Simulation summary

[r²SCAN+D3(BJ)] Sb2AsS2 (C2/m, #12): average distance from As to its 3 nearest neighbors = 2.603 Å